First-principles data

ωB97X-D3(BJ) gives the transition state of the gas-phase ligand exchange SiH2ClCH3 + AlH3 → SiH3Cl + AlH2(CH3) (singlet path) a forming Al–C bond length of 2.12 Å and an Al–C Mayer bond order (forming bond) of 0.53. r2SCAN on r2SCAN+rVV10 geometries predicts that a C atom (bonded to H, 2 C and Hf; one of 5 alike) of intact adsorbed HfCp2Cl2 on bare Ru(0001) surface (coverage 0.99 per nm²) (remark: partly dissociated, with a bond stretched by over 18%) has a ground-state Bader charge of C of -0.31 e, a C Bader charge (core-hole state, incl. hole charge) of -1.30 e, a Bader electrons gained by the adsorbate upon core-hole creation (overestimates the charge transfer) of 0.71 and a range (max − min) of C 1s shifts over like atoms in the initial-state approximation of 0.14 eV. rev-vdW-DF2 predicts that an adlayer of iPr-amd on Al/Cu-terminated θ-CuAl2(101) (1.88 nm² cell, iPr-amd: N,N'-diisopropylacetamidinate) (remark: not checked against measurements; the surface itself rearranges; at best metastable in rev-vdW-DF2; may be far too high, as forms that rebuild the surface were set aside) has a ΔE_f per adsorbate at θ = 2.7 nm⁻² (ref. CH4(g), NH3(g), H2(g)) of 6.68 eV. rev-vdW-DF2 predicts that the band of the Si-O stretch of O bonded to Ga and Si (one mode per cell) at the reacting site after the step O-H* + Si(OEt)4 → O-Si(OEt)3* + EtOH on a-InGaZnO4 (6.9 OH/nm²) (1.2 nm² cell) (remark: not checked against measurements; one small patch, and a learned potential made the glass; the product may have lower forms) has an IR intensity per cell from the dynamic dipole normal to the surface of 110 km/mol. HSE06 hybrid DFT gives a N substitutional on O complexed with a Si substitutional on Al in rhombohedral lanthanum aluminum oxide (space group R-3c, #167) (in its lowest form at each charge) (remark: rough, as the host's stress is far from linear; not checked against measurements) a pressure coefficient of the (+4/+1) charge transition level with respect to the valence band edge of -37 meV/GPa and a rate of change with pressure of E_C − E_T for the (+4/+1) level of 28 meV/GPa. GGA-PBEsol predicts that the band of the Si-H stretch of SiH bonded to Ge and two Si (one mode per cell) beside the reacting site before the step B2H6(g) → BH3* + BH3(g) (at two bonded surface atoms (bare Ge and bare Ge)) on otherwise H-covered Si(110) (1.3 nm² cell) has a harmonic frequency of 2061 cm-1. r2SCAN meta-GGA predicts that interstitial N in RuTi (space group Pm-3m) (most stable site, N next to 2 Ru and 4 Ti) has a closest N-Ru contact of 1.93 Å, a closest N-Ti contact of 2.09 Å and a distance from N to the nearest ideal Ru lattice site of 1.53 Å. r2SCAN meta-GGA predicts that a Ga atom (bonded to 4 O at 1.86 to 1.89 Å) in amorphous Ga-Zn-O with Ga:Zn = 1:1 (defect-free, quenched sample 5) (remark: such values missed their lab check; a learned potential made the glass; the sign means little, as η is near 1) has a ⁷¹Ga quadrupole coupling constant (C_Q) of 12.5 MHz and a η_Q of 0.97. HSE06 ΔSCF on r2SCAN+rVV10 geometries predicts that a Si atom (in H2ISi; bonded to 2 H and I, and to O of the surface) of reacted SiH2I2 (split into H2ISi (on O) and I (on La)) on hydroxylated hexagonal La2O3(0001), with 10.0 OH per nm² (coverage 0.83 per nm²) (remark: not checked against measurements; one of several forms of this termination; the surface is metastable, as it has a lower form; other products may be lower; a little less sure, as it converged slowly) has a Si 2p3/2 core-level shift (CLS) referenced to Si with 2 H and 2 I neighbors in the free SiH2I2 molecule of -3.04 eV. HSE06 on r2SCAN geometries gives an O atom (bonded to 2 In and 1 Ga at 1.79 to 2.15 Å) in amorphous In-Ga-O with In:Ga = 1:2 (defect-free, quenched sample 8) (remark: such values missed their lab check; a learned potential made the glass) a ¹⁷O quadrupole coupling constant (C_Q) of 5.04 MHz. r2SCAN on HSE06 geometries predicts that a Ru substitutional on Al in alpha-aluminium oxide (space group R-3c, #167) (charge 0, spin 1/2, about C3 symmetry, nucleus: O with 3 Al at 1.85 to 2.02 Å and 1 Ru at 2.03 Å, 2.03 Å from the atom with the most spin, mean of 3 alike) has an e²qQ/h for ¹⁷O of 2.83 MHz and a N↑ − N↓ in the atom's Voronoi cell of 0.022 electrons. rev-vdW-DF2 predicts that a heterostructure of monolayer HfSe2 on polar monolayer CuBiP2Se6 (√3×√3 on 1×1 cells, rotated by 30°, the polar layer strained to fit, the polar layer's dipole away from HfSe2, which lies on its side without the Cu) (remark: not checked against measurements) has a vacuum-to-vacuum electrostatic potential step (top minus bottom) of -0.419 V. rev-vdW-DF2 gives H2 adsorbed on the Ir(211) surface precovered with 9.1 × 10^14 H atoms/cm² (1.09 nm² cell) (remark: this method missed its lab check on clean surfaces) an energy of adsorption (negative = exothermic) of -0.07 eV. r2SCAN ΔSCF predicts that an O atom (of a hydroxyl; neighbours In at 2.17 Å (which has 6 O), In at 2.23 Å (6 O); H at 0.986 Å; 0.99 Å from the defect) at interstitial H (charge -1; as a hydroxyl; nearest metals Zn at 2.5 Å, In at 2.6 Å, In at 2.6 Å, Zn at 2.7 Å and In at 2.9 Å) in amorphous In-Zn-O with In:Zn = 2:1 (remark: a learned potential made the glass; it may ionize in a larger cell; metals trap two of the electrons, and in HSE06 such forms are almost never as stable as charge +1; includes a lasting rearrangement of the glass; without the cell's charged background, about 0.2 eV higher per unit of positive charge) has a core-electron binding energy shift ΔCEBE of O 1s from the O mean in the defect-free film of 1.17 eV. HSE06 hybrid DFT gives a-In-Si-O (In:Si = 14:1) containing an H_i defect (18 sampled sites that can trap electrons, Fermi level at the conduction band minimum) (remark: a learned potential made the glass; not checked against measurements) a sites stable in the +1 charge state, as a share of all sites of 100 %. HSE06 hybrid DFT gives Be on Ga's site next to Mn on Ga's site in wurtzite GaN (space group P63mc) (charge -1, spin 2, about Cs symmetry, nucleus: Be with 4 N at 1.82 to 1.83 Å, part of the defect, 3.13 Å from the atom with the most spin) a smallest-magnitude principal ⁹Be hyperfine value of -0.52 MHz, a middle in absolute value of the three ⁹Be principal hyperfine couplings of -0.52 MHz and a ⁹Be hyperfine tensor principal value of greatest absolute size of -1.56 MHz. r2SCAN+rVV10 predicts that the reaction Zn* + 2 F* + CH3OH(g) → ZnF(OCH3)(g) + HF(g) at the added Zn atom (originally bonded to 5 F) on (110) surface of ZnF2 with one extra ZnF2 unit (1.65 nm² cell) (remark: this method missed its lab check on which materials etch) has a total reaction energy per atom removed of 2.92 eV. PBEsol on HSE06 geometries gives Co on Zr's site in monoclinic ZrO2 (space group P21/c) (charge +2, spin 5/2, about C1 symmetry, nucleus: Zr with 7 O at 2.02 to 2.28 Å, 3.93 Å from the atom with the most spin) (remark: hardly checked against measurements for such a metal; a lower, rearranged state exists; the ground state is unsure; another electronic state than HSE06's; the isotropic part is numerically unsure by about 3 MHz; the isotropic part lacks core polarization) a ⁹¹Zr Fermi contact term A_iso of 2.11 MHz. r2SCAN meta-GGA gives an O atom (bonded to 1 In and 2 Ga; to 2 In and 2 Ga without the defect; 2.63 Å from the defect) at interstitial H (charge +1; as a hydroxyl; nearest metals Ga at 2.4 Å, Zn at 2.4 Å, Zn at 2.6 Å, In at 2.6 Å and In at 2.7 Å) in In-Ga-Zn oxide (amorphous, 3:2:1 metal atomic ratio) (remark: such values missed their lab check; a learned potential made the glass) a ¹⁷O quadrupole coupling constant (C_Q) of 5.07 MHz and a η_Q of 0.71. DD-PBE0 on HSE06 geometries predicts that C on N's site next to S on N's site in wurtzite AlN (space group P63mc) (charge +1, spin 1/2, about Cs symmetry, nucleus: Al with 3 N at 1.85 to 1.86 Å and 1 S at 2.21 Å, 3.15 Å from the atom with the most spin) (remark: the isotropic part lacks core polarization) has a ²⁷Al Fermi contact coupling A_iso of 6.14 MHz and a ²⁷Al dipolar hyperfine coupling b (A_∥ = a_iso + 2b) of 0.58 MHz. RPBE gives diffusion of the pair of substitutional Cl and a vacancy on Si sites along the (114)[1-10] symmetric tilt grain boundary in C11b MoSi2 (remark: not checked against measurements) an energy barrier to migration along [1-10] of 2.40 eV, an energy barrier to migration along [22-1] of 3.68 eV, a lowest-direction migration energy relative to bulk of 1.03 eV and a migration barrier in the easiest direction minus the bulk's, plus the segregation energy of -1.99 eV. r2SCAN+rVV10 gives layered hexagonal (held flat) AlN with Zn on 16.7% of the cation sites and Si on 16.7% of the cation sites (clamped to the wurtzite phase's (0001) plane at +1% biaxial strain, one quasi-random Al32Zn8Si8N48 cell) an average Bader charge of Al of 2.52 e, an average Bader charge of Zn of 1.14 e, an average Bader charge of Si of 3.16 e and an average Bader charge of N of -2.40 e. HSE06 hybrid DFT predicts that diffusion of interstitial Ni in B4 zinc(II) oxide (path: the lowest for long-range travel within one plane, charge +2) (remark: a rival form or path lies close; not checked against measurements) has a migration volume ΔV_m = ∂E_m/∂P of 6.3 Å3. r2SCAN+rVV10 gives (Bi, H) co-doped anatase TiO2 (1 Bi_Ti + 1 H_i in 16 f.u.) (lowest arrangement found, stress-free, space group Pm) (remark: not checked against measurements) an O contribution to the valence band maximum of 0.69, a Bi contribution to the valence band maximum of 0.23, a Ti contribution to the valence band maximum of 0.08 and a CBM Ti fraction of 0.97.